Calculated properties

According to GGA-PBEsol, Ru$_{\mathrm{Pt}}$ (site 1 of 3) in tetragonal Pt$_3$Al [P4/mbm, tetragonal] (1 in 24) has a substitution energy of 1.2 eV.
At the HISS level, Bi$_{\mathrm{Nb}}$ in niobium monosulfide (NbS) [P3m1, trigonal] (1 in 18) shows a near-Fermi-level density of states (DOS, window half-width ≈ 0.4 eV) of 0.502 states/eV per atom.
At the rVV10 level, Ac$_2$SiBr$_2$ [P$\bar{3}$m1, trigonal] shows an E$_f$ of -1.5 eV atom⁻¹.
According to HSE06, Sn substituting for Ga in PtPdAgGa [P4mm] (1 in 8) has a substitution energy of 1.0 eV.
According to GGA-PBEsol, ordered Sc$_{0.75}$Ga$_{0.25}$N [P$\bar{4}$3m, cubic] has a volume per atom of 14 Å³/atom.
According to r²SCAN+rVV10, a (110)-oriented YTaN$_2$O surface [Pnma, orthorhombic] (9.2 Å film) has an ionization potential (IP) of 5.6 eV.
According to LDA, Ta$_2$NbVN$_4$ [P$\bar{6}$m2, hexagonal] (remark: doubtful: it includes the strain energy of another functional's geometry) has an E$_f$ of -1.8 eV atom⁻¹.
According to GGA-PBEsol, Ta$_{16}$Cu$_2$Au$_2$AlGa$_3$ [I422, tetragonal] has an E$_f$ of -0.1 eV atom⁻¹.
According to r²SCAN, a (10$\bar{1}$0)-oriented CaCu$_2$Si surface [P6$_3$/mmc, hexagonal] (7.0 Å film) has a surface formation energy of 1.4 J/m^2.
At the GGA-PBEsol level, Mg6STeSe4 [C2/m] shows a static dielectric constant of 20.
According to rMS-RPBEl, Bi substituting for Si in Ni6SiSb [P4/mmm] (1 in 4) has a near-Fermi-level density of states (DOS, window half-width ≈ 0.4 eV) of 0.701 states/eV per atom.
At the GGA-PBEsol level, a (110)-oriented ThIrBi surface [F$\bar{4}$3m, cubic] (4.8 Å film) shows a surface formation energy of 1.1 J/m^2.